{"compound": "RuIr", "space_group": "P-6m2", "system": "(11-20) surface, 6.8 Å film", "method": "GGA-PBEsol", "nearest-neighbor distance averaged over all atoms [Å]": 2.576, "slab thickness between the outermost nuclei [Å]": 5.149, "minimum interatomic distance [Å]": 2.572}
{"compound": "AlCu(11-20) surface", "space_group": "P-6m2, No. 187", "system": "7.0 Å film", "method": "GGA-PBE", "nearest-neighbor distance averaged over all atoms [Å]": 2.500, "slab thickness between the outermost nuclei [Å]": 5.646, "minimum interatomic distance [Å]": 2.478}
{"compound": "fluorite-type Al2Cu(110) surface", "space_group": "Fm-3m, No. 225", "system": "8.1 Å film", "method": "GGA-PBEsol", "nearest-neighbor distance averaged over all atoms [Å]": 2.484, "slab thickness between the outermost nuclei [Å]": 6.105, "minimum interatomic distance [Å]": 2.479}
{"compound": "MnP-type CrAs(010) surface", "system": "3.6 Å film", "method": "GGA-PBE", "nearest-neighbor distance averaged over all atoms [Å]": 2.449, "slab thickness between the outermost nuclei [Å]": 2.473, "minimum interatomic distance [Å]": 2.449}
{"compound": "ZrSiO4", "space_group": "I41/amd", "system": "(110) surface, 7.1 Å film", "method": "GGA-PBE", "nearest-neighbor distance averaged over all atoms [Å]": 1.734, "slab thickness between the outermost nuclei [Å]": 6.604, "minimum interatomic distance [Å]": 1.639}
{"compound": "PdCrSb2", "system": "slab cut parallel to the (10-10) plane, about 7 Å thick, with As for the outermost Sb", "method": "GGA-PBEsol", "nearest-neighbor distance averaged over all atoms [Å]": 2.559, "thickness t measured between outermost atomic centres [Å]": 4.960, "first-neighbor distance from a substitutional site to the film's host atoms [Å]": 2.498}
{"compound": "HfSi2(100) surface", "space_group": "Fddd, No. 70", "system": "5.1 Å film", "method": "GGA-PBE", "nearest-neighbor distance averaged over all atoms [Å]": 2.523, "slab thickness between the outermost nuclei [Å]": 3.642, "minimum interatomic distance [Å]": 2.462}
{"compound": "PbSnSeTe(11-20) surface", "space_group": "R3m, No. 160", "system": "8.8 Å film", "method": "GGA-PBEsol", "nearest-neighbor distance averaged over all atoms [Å]": 2.842, "slab thickness between the outermost nuclei [Å]": 6.769, "minimum interatomic distance [Å]": 2.755}